Simulation summary

## Na3Sn4Cl12 (space group Im-3)
r2SCAN+rVV10 results
partial DOS of Sn 5s states at E<sub>F</sub> per eV and Sn atom: 0.30
partial DOS of Sn 5p states at E<sub>F</sub> per eV and Sn atom: 0.038
partial DOS of Cl 3p states at E<sub>F</sub> per eV and Cl atom: 0.14

## Sr<sub>6</sub>PtSb<sub>2</sub> (space group P-62m, hexagonal)
r2SCAN+rVV10 results
partial DOS of Sr 4d states at E<sub>F</sub> per eV and Sr atom: 0.33
partial DOS of Pt 5d states at E<sub>F</sub> per eV and Pt atom: 0.051
partial DOS of Sb 5s states at E<sub>F</sub> per eV and Sb atom: 0.008
partial DOS of Sb 5p states at E<sub>F</sub> per eV and Sb atom: 0.10

## La2Rh3Sb2 (space group I213)
r²SCAN results
partial DOS of La 5d states at E<sub>F</sub> per eV and La atom: 0.33
partial DOS of La 4f states at E<sub>F</sub> per eV and La atom: 0.043
partial DOS of Rh 4d states at E<sub>F</sub> per eV and Rh atom: 0.34
partial DOS of Sb 5s states at E<sub>F</sub> per eV and Sb atom: 0.016
partial DOS of Sb 5p states at E<sub>F</sub> per eV and Sb atom: 0.43

## Ce<sub>5</sub>AmN<sub>6</sub> (space group C2/m, monoclinic)
r²SCAN results
partial DOS of Ce 5d states at E<sub>F</sub> per eV and Ce atom: 0.21
partial DOS of Ce 4f states at E<sub>F</sub> per eV and Ce atom: 1.49
partial DOS of Am 6d states at E<sub>F</sub> per eV and Am atom: 0.27
partial DOS of Am 5f states at E<sub>F</sub> per eV and Am atom: 1.32
partial DOS of N 2p states at E<sub>F</sub> per eV and N atom: 0.041

## Ce2AuSi3 (space group P-6m2)
r²SCAN results
partial DOS of Ce 5d states at E<sub>F</sub> per eV and Ce atom: 0.58
partial DOS of Ce 4f states at E<sub>F</sub> per eV and Ce atom: 1.93
partial DOS of Au 5d states at E<sub>F</sub> per eV and Au atom: 0.061
partial DOS of Si 3p states at E<sub>F</sub> per eV and Si atom: 0.21

## YScZn3 (space group C2/m)
r²SCAN results
partial DOS of Y 4d states at E<sub>F</sub> per eV and Y atom: 0.61
partial DOS of Sc 3d states at E<sub>F</sub> per eV and Sc atom: 0.83
partial DOS of Zn 3d states at E<sub>F</sub> per eV and Zn atom: 0.010

## Ca<sub>3</sub>Pt<sub>4</sub>In<sub>7</sub> (space group C2/m, monoclinic)
r²SCAN results
partial DOS of Ca 3d states at E<sub>F</sub> per eV and Ca atom: 0.30
partial DOS of Pt 5d states at E<sub>F</sub> per eV and Pt atom: 0.22
partial DOS of In 5s states at E<sub>F</sub> per eV and In atom: 0.056
partial DOS of In 5p states at E<sub>F</sub> per eV and In atom: 0.39

## Sr<sub>2</sub>Mg<sub>2</sub>Pd (space group C2/c, monoclinic)
r²SCAN results
partial DOS of Sr 4d states at E<sub>F</sub> per eV and Sr atom: 0.82
partial DOS of Pd 4d states at E<sub>F</sub> per eV and Pd atom: 0.13